Calculated properties

At the WC level, HgCd2STe2 (C2, no. 5) (remark: doubtful: it includes the strain energy of another functional's geometry) shows a ΔEf of -0.29 eV/atom.
At the r2SCAN+SOC level, CaBi intermetallic (P6_3/mmc, no. 194) shows a D(E) averaged from about 0.2 eV below to about 0.2 eV above EF of 0.322 states/eV per atom and a mean magnitude of the group velocity on the Fermi surface of 7.619 10⁵ m/s.
At the optPBE-vdW level, the francium cadmium iodide FrCdI3 (Pm-3m, no. 221) shows a ΔEf of -1.24 eV/atom.
According to rVV10, PtMoTe4 (P-6m2) has an incompressibility of 37 GPa.
According to HSE, Zn2Y2Cu2As3P (Cm, no. 8) has a volume per atom of 19.3 Å3/atom.
At the GGA-PBEsol level, BaGaPO (P3m1, no. 156) (remark: without LO-TO splitting) shows an ω_max(Γ) of 555 1/cm.
At the DFT-LDA level, GaBP2 (R3m, no. 160) (+1.5% biaxial strain in the (10-10) plane, other dimensions held) shows a computed lowest direct bandgap of 1.206 eV.
According to HSE, α-GeTe (R3m, no. 160) (+1.8% shear strain between [11-20] and [1-100]) has a computed lowest direct bandgap of 1.100 eV.